| Crystal | System | Theory | Remark | Minimum adsorbate–surface C–Ru distance [Å] | d$_{max}$(F-C) within the adsorbate [Å] |
|---|---|---|---|---|---|
| CF2 adsorbed on Ru(0001) precovered with 3.9 C per nm² | 1.02 nm² cell | rev-vdW-DF2 | the search may have missed a lower arrangement of the layer | 2.07 | 1.40 |